According to LAK on r2SCAN geometries, a Ga atom (bonded to 5 O; to 4 O without the defect; 3.27 Å from the defect) at interstitial H (charge -1; as a hydroxyl; nearest metals Ga at 2.4 Å, Ga at 2.7 Å, In at 2.8 Å, In at 3.0 Å and Ga at 3.1 Å) in In-Ga-Zn oxide (amorphous, 1:4:1 metal atomic ratio) (remark: such values missed their lab check; a learned potential made the glass; metals trap two of the electrons, and in HSE06 such forms are almost never as stable as charge +1; the sign means little, as η is near 1) has a C_Q(⁷¹Ga) of -16.4 MHz.